- NO/Ru(0001), clean surface, adsorbed without dissociation, 0.99/nm²: r2SCAN+rVV10 (remark: this method missed its lab check) ΔE_ads (negative means binding) -2.87 eV
- SOCl₂ adsorbate on non-crystalline HfO₂ with an areal density of 6.7 OH groups per nm², adsorbed without dissociation, 0.84/nm²: RPBE-D3//r2SCAN+rVV10 (remark: not checked against measurements; one small patch, and a learned potential made the glass; at best metastable, as a reacted form is lower in r2SCAN+rVV10) ΔE_ads (negative means binding) -0.57 eV
- SiH₃ on α-cristobalite SiO₂(101) with 2.4 trimethylsiloxy and 2.4 OH groups per nm², adsorbed without dissociation, 0.61/nm²: rev-vdW-DF2//r2SCAN+rVV10 (remark: not checked against measurements; distant slab atoms move, so it may depend on the cell's size; one of several forms of this termination; at best metastable, as a reacted form is lower in r2SCAN+rVV10) ΔE_ads (negative means binding) -0.16 eV
- EtCOOH adsorbed on TiN(111), with a full layer of O in the places of the next N, adsorbed without dissociation, 1.08/nm²: rev-vdW-DF2 (remark: not checked against measurements; an idealized termination; at best metastable, as a reacted form is lower in r2SCAN+rVV10; a bond of the surface opens) ΔE_ads (negative means binding) -0.72 eV
- pyridine adsorbed on Si(100)-(2×1), with one H on each dimer atom, coverage 0.85 per nm², intact: ωB97M-V//r2SCAN+rVV10 (remark: not checked against measurements) ΔE_ads (negative means binding) -0.36 eV
- AlMe2Cl adsorbed on fluorinated bixbyite In2O3(111), with 10.1 F per nm², adsorbed without dissociation, 0.56/nm²: HSE06-D3//r2SCAN+rVV10 (remark: not checked against measurements; one of several forms of this termination; counts from the monomer, though the vapour can be largely dimers; a bond of the surface opens) ΔE_ads (negative means binding) -2.52 eV
- MgCp2 adsorbed on hydroxylated anatase TiO2(001), with 4.7 terminal OH per nm², adsorbed without dissociation, 0.78/nm²: r2SCAN+rVV10 (remark: not checked against measurements; partly dissociated, with a bond stretched by over 18%; the real surface's reconstruction is left out) ΔE_ads (negative means binding) -0.89 eV
- adsorption system of HCOOH on hydroxylated Al₂O₃(0001) (α phase), 15.3 bridging OH nm^-2, adsorbed without dissociation, 0.73/nm²: RPBE-D3//r2SCAN+rVV10 (remark: not checked against measurements) ΔE_ads (negative means binding) -0.94 eV
- Zn(Me-amd)(C2H5) adsorbed on Ni(111), Me-amd: N,N'-dimethylacetamidinate: RPBE//rev-vdW-DF2 (remark: the same calculation in rev-vdW-DF2 missed its lab check; some starts fell apart, so it may be short-lived) binding energy to the surface (negative if bound) -0.12 eV, E_f (vs. Zn(s), CH₄(g), NH₃(g), H₂(g)) 7.32 eV
- NO adsorbed on bare Pt(111), coverage 0.94 per nm², intact: RPBE (remark: the same calculation in r2SCAN+rVV10 missed its lab check) ΔE_ads (negative means binding) -1.42 eV
- AlH₂(CH₃) adsorbed on an aluminum-terminated γ-TiAl(110) slab: rev-vdW-DF2 (remark: this method missed its lab check) binding energy to the surface (negative if bound) -2.03 eV, energy of formation from Al(s), CH₄(g) and H₂(g) -0.45 eV
- acetone adsorbed on bare Mo(110), adsorbed without dissociation, 0.89/nm²: rev-vdW-DF2 (remark: the same calculation in r2SCAN+rVV10 missed its lab check) ΔE_ads (negative means binding) -1.92 eV
- Pt(MeCp)Me3 adsorbed on bare Ge(100), with buckled dimers (p(2×2)), adsorbed without dissociation, 0.78/nm²: HSE06-D3//r2SCAN+rVV10 (remark: the same calculation in r2SCAN+rVV10 missed its lab check; partly dissociated, with a bond stretched by over 18%; at best metastable, as a reacted form is lower in r2SCAN+rVV10) ΔE_ads (negative means binding) -1.78 eV
- Mo(CO)6 adsorbed on β-Si3N4(0001) with 6.0 NH2 and 6.0 NH per nm², coverage 0.67 per nm², intact: RPA@PBEsol//r2SCAN+rVV10 (remark: not checked against measurements) ΔE_ads (negative means binding) -0.33 eV
- HfCp(NMe2)3 adsorbed on Ir(111), with a quarter layer of O in fcc hollows (2×2), coverage 0.98 per nm², intact: rev-vdW-DF2 (remark: not checked against measurements) ΔE_ads (negative means binding) -1.94 eV
- Al(C₂H₅)Cl₂ adsorbed on θ-CuAl₂(001) with Al termination: rev-vdW-DF2 (remark: this method missed its lab check) binding energy to the surface (negative if bound) -1.70 eV, E_f (vs. Al(s), CH₄(g), HCl(g), H₂(g)) -2.45 eV
- Hf(NEtMe)4 adsorbed on hydroxylated bixbyite Y2O3(111), with 3.1 bridging OH per nm², adsorbed without dissociation, 0.52/nm²: r2SCAN+rVV10 (remark: not checked against measurements; at best metastable, as a reacted form is lower in r2SCAN+rVV10; a bond of the surface opens) ΔE_ads (negative means binding) -2.23 eV
- tBuOH adsorbed on bare cubic TaN(100), distorted, adsorbed without dissociation, 0.65/nm²: vdW-DF2 (remark: the same calculation in r2SCAN+rVV10 missed its lab check; the thin slab distorts; the surface is metastable, as it has a lower form) ΔE_ads (negative means binding) -1.04 eV
- Al(C₂H₅)₃ on Al/Co-terminated CoAl(110): rev-vdW-DF2 (remark: this method missed its lab check; some starts fell apart, so it may be short-lived) binding energy to the surface (negative if bound) -1.70 eV, energy of formation from Al(s), CH₄(g) and H₂(g) 2.71 eV
- SiH(NMe2)3 adsorbed on bare Cu(111), adsorbed without dissociation, 1.14/nm²: r2SCAN+rVV10 (remark: this method missed its lab check) ΔE_ads (negative means binding) -1.17 eV
- SiCl₂ adspecies on the Si-terminated (011) surface of PtSi (cell axes b < a < c): r2SCAN+rVV10//rev-vdW-DF2 (remark: the same calculation in rev-vdW-DF2 missed its lab check) binding energy to the surface (negative if bound) -2.44 eV, formation energy w.r.t. HCl(g) + SiH₄(g) + H₂(g) -2.35 eV